- SmCoGe2 (samarium cobalt germanide) (space group #63): r2SCAN incompressibility 113 GPa
- SmOI (space group #129): r2SCAN incompressibility 26 GPa
- RbScO2 (rubidium scandium oxide) (space group #166): r2SCAN incompressibility 106 GPa
- PbV2O7 (lead vanadium oxide) (space group #205): r2SCAN incompressibility 51 GPa
- Ti3VC4 (titanium vanadium carbide) (space group #221): r2SCAN incompressibility 277 GPa
- Co3PdPt2 intermetallic (space group #193): r2SCAN incompressibility 195 GPa
- CaCu3Al2 intermetallic (space group #62): r2SCAN incompressibility 79 GPa
- YB3O6 (space group Pbcn): r²SCAN+rVV10 incompressibility 124 GPa
- Th2O2S (space group #164): r2SCAN incompressibility 150 GPa
- Ag2HfI2Cl4 (space group P2/c): r²SCAN+rVV10 incompressibility 13 GPa
- Cu2NiSn3S8 (space group R-3m): r²SCAN+rVV10 incompressibility 86 GPa
- ScRh3Ge2 (space group Imma): r2SCAN incompressibility 147 GPa
- Dy6HgSi2 (dysprosium mercury silicide) (space group #71): r²SCAN+rVV10 incompressibility 67 GPa
- Fe7Au intermetallic (space group #123): r2SCAN incompressibility 168 GPa
- Nb5In2Te2 (niobium indium telluride) (space group #139): PBEsol incompressibility 77 GPa
- HfSb2 (hafnium antimonide) (space group #129): r²SCAN+rVV10 incompressibility 97 GPa
- TlBi11O6F24 (space group #1): r²SCAN+rVV10 incompressibility 68 GPa
- Sc3Ti4WN8 (scandium titanium tungsten nitride) (space group #166): r2SCAN incompressibility 275 GPa
- ThCr2Si2-type BaRu2As2: r2SCAN incompressibility 85 GPa
- Co16SbO3(TeO3)7F16 (space group Pm): r²SCAN+U incompressibility 81 GPa
- HgIn2GaSnP5 (space group #20): r²SCAN+rVV10 incompressibility 73 GPa
- Pb3TiO5 (lead titanium oxide) (space group #26): r2SCAN incompressibility 34 GPa
- WSi2 (tungsten silicide) (space group #12): r2SCAN incompressibility 235 GPa; vs measured: WSi2 (I4/mmm): bulk modulus 222 GPa
- MgIn2 intermetallic (space group #141), no spin: r²SCAN+rVV10 incompressibility 48 GPa
- PtAg2 (space group P-3m1): r2SCAN incompressibility 154 GPa
- chalcopyrite BeSiAs2: r²SCAN+rVV10 incompressibility 86 GPa
- Tm2MgCS2 (space group #164): r²SCAN+rVV10 incompressibility 109 GPa
- NaZn4Ga intermetallic (space group #187): r²SCAN+rVV10 incompressibility 61 GPa
- Na2Pt8P (sodium platinum phosphide) (space group #38): r2SCAN incompressibility 159 GPa
- MgNb2CO2 (space group P-3m1): r2SCAN incompressibility 215 GPa
- Sc3Al intermetallic (space group #194): PBEsol incompressibility 68 GPa
- BaRh8Ga6Bi2 intermetallic (space group #129): r2SCAN incompressibility 107 GPa